{"formula": "BeSe", "sg": "F-43m", "case": "in tension along [111], other stresses relaxed", "xc": "RPBE", "true stress in tension at 1% strain [GPa]": 1.44, "true stress in tension at 2.5% strain [GPa]": 3.47, "true stress in tension at 5% strain [GPa]": 6.48, "true stress in tension at 7.5% strain [GPa]": 8.89, "true stress in tension at 10% strain [GPa]": 10.5, "true stress in tension at 12.5% strain [GPa]": 10.8}
{"formula": "Cu (copper)", "sg": "Fm-3m, cubic", "case": "ordered substitutional alloy with As occupying 1/16 of the Cu sites, neutral Cu15As cell of symmetry Im-3m, in tension along [110], other stresses relaxed", "xc": "r²SCAN", "true stress in tension at 1% strain [GPa]": 1.29, "true stress in tension at 2.5% strain [GPa]": 2.75, "true stress in tension at 5% strain [GPa]": 4.25, "true stress in tension at 6.2% strain [GPa]": 4.66, "true stress in tension at 7.5% strain [GPa]": 4.79, "true stress in tension at 8.8% strain [GPa]": 4.67}